First-principles data

Crystal & Symmetry & Method & Maximum IR mode intensity calculated with HSE06 [km/mol per formula unit] & ΣI_IR/V (all modes, HSE06) [km/mol per Å³] & HSE06 intensity of the strongest IR band as a share of the total IR intensity [%] & ω$_{max}$(Γ) in HSE06 without LO-TO splitting [1/cm] \\
\hline
monoclinic InAlTe$_{3}$ & Cc & HSE06 & 256 & 6.51 & 23 & 351 \\